Computed values

tantalum tin platinum sulfide TaSn2PtS8 (P2/m), (001)-plane biaxial strain: +1% | HSE06 | calculated bandgap 0.00 eV
AlB2Sb3 (P63mc) | r2SCAN | optical reflectance for 589 nm light 35.89 % | real part of the complex refractive index at 589 nm 3.968 | imaginary refractive index (589 nm) 0.281 | real part of the complex refractive index at 193 nm 1.227 | imaginary refractive index (193 nm) 2.728
barium aluminum copper sulfide BaAlCuS3 (Cmcm) | vdW-DF2 | calculated lowest direct band-gap energy E_dir 0.712 eV
titanium carbide (Cmmm) | PBEsol+DMFT | highest long-lived on-site d-electron moment in the paramagnetic (PM) phase 0.047 μ_B | largest equal-time local magnetic moment of any d shell 1.508 μ_B | mass enhancement factor 1.102